Calculated properties

| Formula | System | Functional | Remark | Result |
|---|---|---|---|---|
| aqueous cleavage of the Si-O bond of Si(OH)3-OSO2OH (a cluster model of SiO2 in sulfuric acid) by acid hydrolysis with H3O⁺ | explicit solvation by 3 further H2O, 1 mol dm⁻³ etchant, by an associative mechanism | ωB97M-V/C-PCM//B3LYP-D4 | this method missed its lab check; probably too high, as the hydronium must stay beside the bond | ΔG(separated reactants → reactant complex) at 25 °C 25.4 kJ mol⁻¹; first transition-state free energy referenced to the reactants at infinite separation (silicon–oxygen bond formation, 25 °C) 48.0 kJ mol⁻¹; G(adduct intermediate) − G(separated reactants) at 25 °C 49.3 kJ mol⁻¹; free-energy change from the separated reactants to the second transition state (Si–O bond scission accompanied by hydrogen transfer) at 25 °C 47.7 kJ mol⁻¹; ΔGPC relative to isolated reactants (T = 25 °C) 18.3 kJ mol⁻¹ |
| a 2-atom Rh cluster on Rh(111) | lowest form found, unreacted with the surface | r2SCAN+rVV10 | this method missed its lab check; the slab's magnetism may be an artefact; a cluster changed between flat and heaped in this method | cluster binding energy per atom vs. separated adatoms on the surface (positive = bound) 0.32 eV; reaction energy for cluster(N) → cluster(N−1) + isolated adatom, all adsorbed 0.65 eV; excess energy per atom relative to the bulk metal 1.30 eV; cluster binding energy per atom with respect to atoms in vacuum (> 0 if bound) 4.49 eV |
| Ru(0001) (clean surface) | tetrakis(dimethylamido)titanium adsorbed on a full inhibitor layer of aniline (bound by aniline → C6H6N* + ½ H2; 1.9 per nm²), less one molecule per cell,, cell footprint 1.57 nm² | r2SCAN+rVV10 | - | shortest N–Ru distance between the molecule and the surface (N in the molecule, Ru in the surface) 2.18 Å; shortest Ti–Ru distance between the molecule and the surface (Ti in the molecule, Ru in the surface) 2.76 Å; h(Ti) of the precursor above the uppermost heavy atom of the unperturbed layer 0.3 Å; adsorbate net charge from Bader analysis -0.08 e |
| gaseous W(CO)5(py) | py: pyridine | PBE0-D3(BJ) | - | electric dipole moment 7.98 D; HOMO eigenvalue -6.08 eV; calculated HOMO–LUMO gap 3.92 eV; ZPE correction to the electronic energy 349.5 kJ mol⁻¹; standard-state entropy at 298 K 555 J/(mol K); strongest infrared absorption peak, harmonic wavenumber 2043 cm⁻¹ |